First-principles data

We ran HSE06 hybrid DFT on (Na, Al)-codoped w-ZnO with Na on 25% and Al on 25% of cation sites (single-domain, fully relaxed Zn24Na12Al12O48 supercell, one special quasi-random structure) (remark: the same calculation in r2SCAN+rVV10 missed its lab check) and found that its piezoelectric constant d33 is 13.9 pm/V, its piezoelectric constant d31 is -5.0 pm/V, its piezoelectric constant d15 is -5.6 pm/V and its piezoelectric constant d33,f of a clamped film (along c) is 9.51 pm/V.
We ran HSE06 hybrid DFT on (Be, Ge)-codoped w-GaN with Be on 16.7% and Ge on 16.7% of cation sites (single-domain, fully relaxed Ga32Be8Ge8N48 supercell, one special quasi-random structure) (remark: the same calculation in r2SCAN+rVV10 missed its lab check) and found that its piezoelectric constant d33 is 1.9 pm/V, its piezoelectric constant d31 is -0.9 pm/V, its piezoelectric constant d15 is -1.8 pm/V and its piezoelectric constant d33,f of a clamped film (along c) is 1.49 pm/V.